Calculated properties

compound & space group & case & theory & remark & result \\
\hline
alpha-Al2O3 & R-3c & La on Al's site next to Si on Al's site, in its lowest form at each charge & DD-r2SCAN & not checked against measurements & relaxation volume (charge +1, Fermi level at the valence band top) 14.7 Å³; relaxation volume (charge +1, Fermi level at the conduction band bottom) 22.8 Å³; slope of the formation energy with tensile biaxial strain in the (001) plane (charge +1, Fermi level at the valence band top) -463 meV/%; slope of the formation energy with tensile strain under uniaxial stress along [100] (charge +1, Fermi level at the valence band top) -164 meV/% \\
hafnium oxide & Pca2$_{1}$, No. 29 & Ta$_{Hf}$–Y$_{Hf}$ complex, most stable configuration of each charge state & HSE06 & not checked against measurements & relaxation volume (charge +1, Fermi level at the valence band top) 4.2 Å³; relaxation volume (charge +1, Fermi level at the conduction band bottom) 5.6 Å³ \\
β-gallium oxide & - & Mg$_{Ga}$–Ga$_{i}$ complex, most stable configuration of each charge state & HSE06 & not checked against measurements & relaxation volume (charge 0) 23.7 Å³; slope of the formation energy with tensile biaxial strain in the (001) plane (charge 0) -135 meV/%; slope of the formation energy with tensile strain under uniaxial stress along [100] (charge 0) -94 meV/% \\
vanadium nitride & P$\bar{6}$m2, No. 187 & migration of the F interstitial, migration through the N site with F kicking out its occupant, at the energy maximum of the 3D diffusion pathway, F adjacent to 3 V and 2 N, off-lattice host N & r2SCAN & rough, from a coarse k-mesh & relaxation volume 12.3 Å³ \\
VSi2 & P6222 & He migration by the interstitial mechanism, at the highest saddle for diffusion along [001], He next to 1 V and 1 Si & r2SCAN & rough, from a coarse k-mesh & relaxation volume 9.3 Å³ \\
alpha-quartz silica & P3$_{2}$21, No. 154 & C$_{O}$–Cu$_{i}$ complex, most stable configuration of each charge state & HSE06 & not checked against measurements & relaxation volume (charge -1, Fermi level at the valence band top) 25.4 Å³; relaxation volume (charge -1, Fermi level at the conduction band bottom) 8.6 Å³; slope of the formation energy with tensile biaxial strain in the (001) plane (charge -1, Fermi level at the valence band top) -85 meV/%; slope of the formation energy with tensile strain under uniaxial stress along [100] (charge -1, Fermi level at the valence band top, minimum over orientations) -48 meV/%; slope of the formation energy with tensile strain under uniaxial stress along [100] (charge -1, Fermi level at the valence band top, maximum over orientations) -35 meV/% \\
zinc-blende gallium arsenide & - & Cu$_{Ga}$–Se$_{As}$ complex, most stable configuration of each charge state & DD-r2SCAN & - & relaxation volume (charge 0) -3.0 Å³; slope of the formation energy with tensile biaxial strain in the (001) plane (charge 0, minimum over orientations) -17 meV/%; slope of the formation energy with tensile biaxial strain in the (001) plane (charge 0, maximum over orientations) 33 meV/%; slope of the formation energy with tensile strain under uniaxial stress along [110] (charge 0, minimum over orientations) -20 meV/%; slope of the formation energy with tensile strain under uniaxial stress along [110] (charge 0, maximum over orientations) 36 meV/% \\
hexagonal lanthanum oxide & - & Y$_{La}$–Y$_{La}$ complex, most stable configuration of each charge state & HSE06 & not checked against measurements & relaxation volume (charge +1, Fermi level at the valence band top) -10.0 Å³; relaxation volume (charge +1, Fermi level at the conduction band bottom) -9.1 Å³ \\
HfZrO4 & Pc & C on O's site next to Ga on Hf's site, an ordered alloy, in its lowest form at each charge & DD-r2SCAN & not checked against measurements & relaxation volume (charge +1, Fermi level at the valence band top) 3.1 Å³; relaxation volume (charge +1, Fermi level at the conduction band bottom) 5.3 Å³; slope of the formation energy with tensile biaxial strain in the (001) plane (charge +1, Fermi level at the valence band top) 35 meV/%; slope of the formation energy with tensile strain under uniaxial stress along [100] (charge +1, Fermi level at the valence band top) -23 meV/% \\
bixbyite indium oxide & Ia$\bar{3}$, No. 206 & Ga$_{In}$–N$_{O}$ complex, most stable configuration of each charge state & HSE06 & not checked against measurements & relaxation volume (charge 0) -5.7 Å³ \\
Ta$_{4}$N$_{5}$ & I4/m, No. 87 & oxygen trapped by the tantalum vacancy, O environment: 3 Ta + 1 N, off-lattice host N & r2SCAN & rough, from a coarse k-mesh & relaxation volume 3.5 Å³ \\
wurtzite aluminum nitride & - & C$_{N}$–C$_{N}$ complex, most stable configuration of each charge state & DD-r2SCAN & not checked against measurements & relaxation volume (charge -1, Fermi level at the valence band top) 7.8 Å³; relaxation volume (charge -1, Fermi level at the conduction band bottom) 0.8 Å³; slope of the formation energy with tensile biaxial strain in the (001) plane (charge -1, Fermi level at the valence band top) -329 meV/%; slope of the formation energy with tensile strain under uniaxial stress along [100] (charge -1, Fermi level at the valence band top, minimum over orientations) -124 meV/%; slope of the formation energy with tensile strain under uniaxial stress along [100] (charge -1, Fermi level at the valence band top, maximum over orientations) -113 meV/% \\
diamond cubic silicon & Fd$\bar{3}$m, No. 227 & Zn$_{Si}$–Cr$_{i}$ complex, most stable configuration of each charge state & r2SCAN & - & relaxation volume (charge -1, Fermi level at the valence band top) 7.2 Å³; relaxation volume (charge -1, Fermi level at the conduction band bottom) 10.0 Å³; slope of the formation energy with tensile biaxial strain in the (001) plane (charge -1, Fermi level at the valence band top) -55 meV/%; slope of the formation energy with tensile strain under uniaxial stress along [110] (charge -1, Fermi level at the valence band top, minimum over orientations) -30 meV/%; slope of the formation energy with tensile strain under uniaxial stress along [110] (charge -1, Fermi level at the valence band top, maximum over orientations) -21 meV/% \\
fcc gold & - & Ga$_{Au}$–V$_{Au}$ complex, most stable configuration on the diffusion path & r2SCAN & a rival form or path lies close; the same calculation in PBEsol missed its lab check & relaxation volume -9.3 Å³ \\
quartz-type germanium dioxide & - & Al$_{Ge}$–V$_{O}$ complex, most stable configuration of each charge state & DD-r2SCAN & not checked against measurements & relaxation volume (charge +1, Fermi level at the valence band top) -11.9 Å³; relaxation volume (charge +1, Fermi level at the conduction band bottom) -4.3 Å³; slope of the formation energy with tensile biaxial strain in the (001) plane (charge +1, Fermi level at the valence band top) 73 meV/%; slope of the formation energy with tensile strain under uniaxial stress along [100] (charge +1, Fermi level at the valence band top, minimum over orientations) -72 meV/%; slope of the formation energy with tensile strain under uniaxial stress along [100] (charge +1, Fermi level at the valence band top, maximum over orientations) 95 meV/% \\
CaF2 & Fm-3m & interstitial Zn, in the lowest form on its migration path & PBEsol & a rival form or path lies close; not checked against measurements & relaxation volume (charge +2, Fermi level at the valence band top) 16.8 Å³; relaxation volume (charge +2, Fermi level at the conduction band bottom) 38.4 Å³ \\
rock-salt ZrN & Fm-3m & Nb on Zr's site & RPBE & not checked against measurements & relaxation volume -2.8 Å³; slope of the formation energy with tensile biaxial strain in the (001) plane 64 meV/%; slope of the formation energy with tensile strain under uniaxial stress along [100] 26 meV/% \\
ZnTe & F-43m & Al on Zn's site, in its lowest form at each charge & HSE06 & not checked against measurements & relaxation volume (charge +1, Fermi level at the valence band top) 6.0 Å³; relaxation volume (charge +1, Fermi level at the conduction band bottom) 23.5 Å³; slope of the formation energy with tensile biaxial strain in the (001) plane (charge +1, Fermi level at the valence band top) -16 meV/%; slope of the formation energy with tensile strain under uniaxial stress along [110] (charge +1, Fermi level at the valence band top) -8 meV/% \\
4H-silicon carbide & - & Ti$_{Si}$–F$_{i}$ complex, most stable configuration of each charge state & DD-r2SCAN & not checked against measurements & relaxation volume (charge +1, Fermi level at the valence band top) 15.0 Å³; relaxation volume (charge +1, Fermi level at the conduction band bottom) 15.5 Å³; slope of the formation energy with tensile biaxial strain in the (001) plane (charge +1, Fermi level at the valence band top) -332 meV/%; slope of the formation energy with tensile strain under uniaxial stress along [100] (charge +1, Fermi level at the valence band top) -133 meV/% \\
trinickel aluminide & Pm$\bar{3}$m, No. 221 & I$_{i}$, another low site, I takes a site of Al and pushes that atom out, I next to 12 Ni, one Al atom moved from its own site to a site of Ni, host Ni displaced off the lattice sites, 0.04 Å from the nearest ideal Al site & r2SCAN & run without spin, though r2SCAN would give the crystal moments; rough, from a coarse k-mesh & relaxation volume 30.7 Å³ \\
hexagonal gallium nitride & - & Mn$_{Ga}$–O$_{N}$ complex, most stable configuration of each charge state & r2SCAN & not checked against measurements & relaxation volume (charge +1, Fermi level at the valence band top) 2.0 Å³; relaxation volume (charge +1, Fermi level at the conduction band bottom) 7.7 Å³; slope of the formation energy with tensile biaxial strain in the (001) plane (charge +1, Fermi level at the valence band top) -131 meV/%; slope of the formation energy with tensile strain under uniaxial stress along [100] (charge +1, Fermi level at the valence band top, minimum over orientations) -57 meV/%; slope of the formation energy with tensile strain under uniaxial stress along [100] (charge +1, Fermi level at the valence band top, maximum over orientations) -38 meV/% \\
cobalt disilicide & Fm$\bar{3}$m, No. 225 & added Pd atom, kick-out configuration on an Co site & r2SCAN & - & relaxation volume (192-site supercell) 11.4 Å³; distance from the defect atom to the nearest Si atom 2.46 Å; Bader charge of the Pd defect atom -1.40 e \\
hafnium silicate & I4$_{1}$/amd, No. 141 & F$_{O}$–N$_{O}$ complex, most stable configuration of each charge state & HSE06 & not checked against measurements & relaxation volume (charge +1, Fermi level at the valence band top) 3.9 Å³; relaxation volume (charge +1, Fermi level at the conduction band bottom) 7.8 Å³ \\
wurtzite zinc oxide & P6$_{3}$mc, No. 186 & Rh$_{Zn}$, most stable configuration of each charge state & DD-r2SCAN & not checked against measurements & relaxation volume (charge 0) 5.8 Å³; slope of the formation energy with tensile biaxial strain in the (001) plane (charge 0) -61 meV/%; slope of the formation energy with tensile strain under uniaxial stress along [100] (charge 0) -17 meV/% \\